Computed values

With RPBE//rev-vdW-DF2, we obtain for CH3OH* dissociation to CH3* + OH* on Ir(211) with 1.6 acac/nm² preadsorbed (1.82 nm² cell, acac: acetylacetonate) (remark: the layer has a lower arrangement that the search missed; the barrier may be too high, as the path starts above the reactants' lowest state; the search may have missed a lower arrangement of the layer) an activation barrier from the adsorbed reactant of 1.61 eV, a reverse activation barrier from the separately adsorbed products of 2.50 eV and an energy of the transition state relative to the gas-phase reactant of 1.37 eV. Calculations on the loss of one H atom from adsorbed H2O to the Rh(100) surface, leaving OH* and H* with RPBE//rev-vdW-DF2 yield an activation barrier from the adsorbed reactant of 0.86 eV and an energy of the transition state relative to the gas-phase reactant of 0.75 eV.